formula  symmetry  case  measured  functional  remark  result
tetragonal InAu4Mg3  P4/mmm  -  -  r2SCAN meta-GGA  -  V/N 18.1 Å³/atom
afwillite (Ca3Si2O6(OH)2·2H2O)  -  -  refractive index = 1.62 (afwillite, powder, mean index)  r2SCAN shifted to the HSE06 gap  -  static index of refraction (electronic only) 1.62; ε_∞ 2.61; refractive index at 589 nm 1.63; Δn (long-wavelength limit) 0.015; optical anisotropy Δn (589 nm) 0.015; Abbe number V_d 70
cubic Rh4Cu3YO12  Im-3  -  -  r2SCAN+U  -  occupation n_2p per O atom 4.9; occupied O 2p band centre relative to E_F -4.25 eV
monoclinic Er3CeS6  P2_1/m  -  -  HSE06 hybrid DFT  4f levels left out  theoretical minimum vertical gap between the valence and conduction bands 1.76 eV
monoclinic Ga3Pd9Sr  C2/m  -  -  r2SCAN meta-GGA  -  CIELAB lightness L* 80; color coordinate a* 1; CIE 1976 b* coordinate 1; colour coordinate C* (CIELAB) 2
K3Ca2SbO6  C2/m  -  -  r2SCAN meta-GGA  -  formation energy relative to the convex hull 0.0 meV atom⁻¹; E_coh per atom 4.46 eV/atom; density ρ 3.80 g/cm^3; spin-orbit-corrected formation energy per atom -2.261 eV/atom
monoclinic LuO2H2Cl  P2_1/m  -  -  r2SCAN+rVV10  -  average atomic basin volume of lutetium from Bader analysis 11.9 Å³; average atomic basin volume of oxygen from Bader analysis 12.8 Å³; average atomic basin volume of hydrogen from Bader analysis 2.1 Å³; average atomic basin volume of chlorine from Bader analysis 25.8 Å³
monoclinic CuEuKH4  P2_1/m  -  -  HSE06 hybrid DFT  -  theoretical minimum vertical gap between the valence and conduction bands 2.24 eV
tetragonal Sn3GaIr4Y2  P-4m2  119Sn Mössbauer spectrum  -  r2SCAN meta-GGA  -  average isomer shift relative to CaSnO3 or SnO2 1.43 mm/s
tetragonal ordered YCu2Ge1.5Si0.5  P-4m2  -  -  r2SCAN meta-GGA  -  reflectivity for light of wavelength 450 nm 54 %; reflectivity for light of wavelength 550 nm 52 %; reflectivity for light of wavelength 633 nm 50 %; reflectivity for light of wavelength 650 nm 50 %
orthorhombic GaAg2SbS4  Pmn2_1  -  -  r2SCAN meta-GGA  -  electron effective mass for density of states calculations 0.78 mₑ; effective density of states for electrons at T = 300 K 1.7e+19 cm⁻³; spacing of the two lowest CBs 0.05 eV; hole effective mass m_h* 0.92 mₑ; m_dh* 1.3 mₑ; N_V (300 K) 3.6e+19 cm⁻³
monoclinic URbCs2Se4  P2/m  -  -  r2SCAN+rVV10  -  nearest-neighbour U–Se distance 2.66 Å; nearest-neighbour Rb–Se distance 3.32 Å; nearest-neighbour Cs–Se distance 3.46 Å